{"formula": "H₂O uptake by the [Ni(C₁₀H₁₃N₂O₈)]⁻ anion in aqueous solution yielding the [Ni(C₁₀H₁₂N₂O₈)(H₂O)]²⁻ dianion and H⁺", "case": "ligand, in any protonation state: ethylenediaminetetraacetate", "xc": "ωB97M-V/C-PCM//B3LYP-D4 with no outer waters and a literature proton hydration energy", "remark": "the same calculation in ωB97M-V/SMD missed its lab check; a species may have a lower form", "pKa (25 °C)": 4.3}
{"formula": "dissociation of aqueous [NbO(C₂H₃O₂)(OH)₂(H₂O)₂] into H⁺ and [NbO(C₂H₃O₂)(OH)₃(H₂O)]⁻", "case": "ligand, in any protonation state: acetate", "xc": "ωB97M-V/SMD//B3LYP-D4 with 12 explicit outer waters", "remark": "this method missed its lab check; the method's mean absolute error on like measurements is 1.6 log units", "pKa (25 °C)": 4.3, "standard Gibbs free energy of reaction at 25 °C [kJ/mol]": 24.5}
{"formula": "dissociation of aqueous [As(H₃SiO₄)(OH)₂] into H⁺ and [As(H₂SiO₄)(OH)₂]⁻", "case": "ligand, in any protonation state: silicate", "xc": "r²SCAN-D4/SMD//B3LYP-D4 with no outer waters and a literature proton hydration energy", "remark": "the same calculation in ωB97M-V/SMD missed its lab check; the method's mean absolute error on like measurements is 4.0 log units", "pKa (25 °C)": 11.2}
{"formula": "reaction [Mg(C₅H₇O₂)(H₂O)₄]⁺(aq) ⇌ [Mg(C₅H₇O₂)(OH)(H₂O)₃](aq) + H⁺(aq)", "case": "ligand, in any protonation state: acetylacetonate", "xc": "ωB97M-V/SMD//B3LYP-D4 with 12 explicit outer waters", "remark": "this method missed its lab check; the method's mean absolute error on like measurements is 1.6 log units", "pKa (25 °C)": 9.8, "standard Gibbs free energy of reaction at 25 °C [kJ/mol]": 56.0}
{"formula": "conversion of [Ce(C₂O₄)₂(H₂O)₄]⁻ into [Ce(C₂O₄)₂(OH)(H₂O)₂]²⁻ + H₂O + H⁺ in aqueous solution", "case": "ligand, in any protonation state: oxalate", "xc": "LC-ωPBE-D3(BJ)/SMD//B3LYP-D4 with no outer waters and a literature proton hydration energy", "remark": "the same calculation in ωB97M-V/SMD missed its lab check; the method's mean absolute error on like measurements is 4.1 log units", "pKa (25 °C)": 14.3}
{"formula": "the aqueous equilibrium [Pb(C2H3O2)(H2O)3]⁺ ⇌ [Pb(C2H3O2)(OH)(H2O)] + H2O + H⁺", "case": "ligand, in any protonation state: acetate", "xc": "PBE0-D3(BJ)/SMD//B3LYP-D4 with no outer waters and a literature proton hydration energy", "remark": "the same calculation in ωB97M-V/SMD missed its lab check; the method's mean absolute error on like measurements is 4.1 log units", "pKa (25 °C)": 8.7}
{"formula": "reaction [Mg(C₄H₅O₆)(H₂O)₅]⁺(aq) ⇌ [Mg(C₄H₄O₆)(H₂O)₅](aq) + H⁺(aq)", "case": "ligand, in any protonation state: L-tartrate", "xc": "PBE0-D3(BJ)/SMD//B3LYP-D4 with no outer waters and a literature proton hydration energy", "remark": "the same calculation in ωB97M-V/SMD missed its lab check; the method's mean absolute error on like measurements is 4.1 log units", "pKa (25 °C)": 2.2}
{"formula": "aqueous-phase reaction Sb(C₆H₆O₇)(OH) + H₂O → Sb(C₆H₄O₇)(H₂O)₂⁻ + H⁺", "case": "ligand, in any protonation state: citrate", "xc": "ωB97M-V/SMD//B3LYP-D4 with no outer waters and a literature proton hydration energy", "remark": "this method missed its lab check; the method's mean absolute error on like measurements is 4.1 log units", "pKa (25 °C)": 5.5, "standard Gibbs free energy of reaction at 25 °C [kJ/mol]": 31.2}
{"formula": "the aqueous equilibrium [Ca(NO3)(H2O)6]⁺ ⇌ [Ca(NO3)(OH)(H2O)5] + H⁺", "case": "ligand, in any protonation state: nitrate", "xc": "PBE0-D3(BJ)/SMD//B3LYP-D4 with no outer waters and a literature proton hydration energy", "remark": "the same calculation in ωB97M-V/SMD missed its lab check; the method's mean absolute error on like measurements is 4.1 log units", "pKa (25 °C)": 17.4}
{"formula": "acid dissociation [Ru(C₃H₂O₄)₂(H₂O)₂]⁻ ⇌ [Ru(C₃H₂O₄)₂(OH)(H₂O)]²⁻ + H⁺ in aqueous solution", "case": "ligand, in any protonation state: malonate", "xc": "ωB97M-V/C-PCM//B3LYP-D4 with no outer waters and a literature proton hydration energy", "remark": "the same calculation in ωB97M-V/SMD missed its lab check", "pKa (25 °C)": 5.4}
{"formula": "reaction [Cr(C₆H₄O₂)(H₂O)₄]⁺(aq) ⇌ [Cr(C₆H₄O₂)(OH)(H₂O)₃](aq) + H⁺(aq)", "case": "ligand, in any protonation state: catecholate", "xc": "ωB97M-V/SMD//B3LYP-D4 with 12 explicit outer waters", "remark": "this method missed its lab check; the method's mean absolute error on like measurements is 1.6 log units", "pKa (25 °C)": 6.3, "standard Gibbs free energy of reaction at 25 °C [kJ/mol]": 36.1}
{"formula": "dissociation of aqueous [Sn(H₂PO₄)(OH)₃(H₂O)₂] into H⁺ and [Sn(HPO₄)(OH)₃(H₂O)₂]⁻", "case": "ligand, in any protonation state: phosphate", "xc": "DLPNO-CCSD(T)/CBS//B3LYP-D4 plus ωB97M-V/SMD solvation with no outer waters and a literature proton hydration energy", "remark": "the same calculation in ωB97M-V/SMD missed its lab check; the method's mean absolute error on like measurements is 4.4 log units", "pKa (25 °C)": 2.7}